Cu2RuY8, thin film exposing the (110) face, slab thickness of about 10 Å, indexed in the ordered cell, Y atoms nearest the surface replaced with La / HSE06 (remark: doubtful) / WF 2.83 eV
tetragonal Cu4MgP2(001) surface (P4_2/mnm, No. 136), 3.7 Å thick film / PBEsol / WF 4.14 eV
Zr6PtPd (I4/mmm), (100) surface, 4.7 Å film / PBEsol / WF 3.85 eV
tetragonal Al2TiV(110) surface (P4/mmm, No. 123), 9.6 Å thick film / r2SCAN / WF 4.14 eV
monoclinic Mo2V7W2(100) surface (C2/m, No. 12), 10.8 Å thick film / r2SCAN+SOC / WF 3.45 eV
trigonal Au2Ba5Sr2(11-20) surface (P-3m1, No. 164), 6.7 Å thick film / AM05 / WF 0.97 eV
Nb3W3Mo2 (Immm), (100) surface, 9.0 Å film / optB88-vdW / WF 4.23 eV
tetragonal Al2Rh2Sr(100) surface (P4/nmm, No. 129), 8.6 Å thick film / PBEsol / WF 3.76 eV
orthorhombic Co5Ga6(001) surface (Immm, No. 71), 12.0 Å thick film / HSE06 / WF 4.64 eV
cubic AuBaGa(001) surface (P2_13, No. 198), 10.4 Å thick film / HISS / WF 2.77 eV
orthorhombic CHf2N2Nb2(100) surface (Imm2, No. 44), 11.0 Å thick film / r2SCAN+SOC / WF 3.04 eV
orthorhombic CGeTi3(110) surface (Cmcm, No. 63), 12.1 Å thick film / LDA / WF 3.35 eV
MoSi2-type Al2Os(110) surface, 8.9 Å thick film / PBEsol / WF 4.65 eV
In3Zr, thin film exposing the (100) face, approximately 11 Å thick, with Pb on the outermost In sites / r2SCAN / WF 3.84 eV
tetragonal CuInSn(101) surface (P4_2/mmc, No. 131), 3.6 Å thick film / HSE06 / WF 4.16 eV
Ta2Co (I4/mcm), (100) surface, 6.1 Å film / PBEsol / WF 3.71 eV
Sc4AsTe4 (C2/m), (010) surface, 8.0 Å film / PBEsol / WF 4.11 eV
orthorhombic Ge4Ir2LaSr(010) surface (Amm2, No. 38), 4.4 Å thick film / optB88-vdW / WF 2.73 eV
monoclinic Pt6Rh2Ru(100) surface (C2/m, No. 12), 8.2 Å thick film / LDA / WF 5.50 eV
monoclinic Ag8In3(110) surface (C2/m, No. 12), 3.7 Å thick film / PBEsol / WF 4.20 eV
orthorhombic K2PdS2(100) surface (Immm, No. 71), 9.0 Å thick film / HSE06 (remark: doubtful: the run may have ended in a false, metastable or unconverged electronic or spin state) / WF 2.51 eV
InGa2Sn (P4/nmm), (100) surface, 9.8 Å film / PBEsol / WF 3.94 eV
tetragonal NbW(001) surface (P4/nmm, No. 129), 6.5 Å thick film / TM / WF 4.00 eV
cubic AgHfInPd(110) surface (F-43m, No. 216), 9.3 Å thick film / HSE06 / WF 4.37 eV
tetragonal Ge2LaPdSi(100) surface (I4mm, No. 107), 8.9 Å thick film / r2SCAN+D3(BJ)-ATM / WF 3.75 eV
rhombohedral La6NbO12(11-20) surface (R-3, No. 148), 10.2 Å thick film / r2SCAN / WF 4.14 eV
tetragonal ScSe4Y4(110) surface (I4/m, No. 87), 6.2 Å thick film / HSE06 / WF 3.05 eV
monoclinic Ag2RhSr4(110) surface (C2/m, No. 12), 13.2 Å thick film / HSE12 / WF 2.61 eV
V3N2 (R-3c), (0001) surface, 9.4 Å film / r2SCAN / WF 5.18 eV
orthorhombic Co5Ga6Ni(010) surface (Cmmm, No. 65), 12.0 Å thick film / r2SCAN (remark: doubtful) / WF 4.64 eV
tetragonal IrMg5Pd4(101) surface (P4/mmm, No. 123), 9.3 Å thick film / HSE06 / WF 3.84 eV
orthorhombic LaMg2Pt(010) surface (Cmcm, No. 63), 10.3 Å thick film / mBEEF / WF 2.71 eV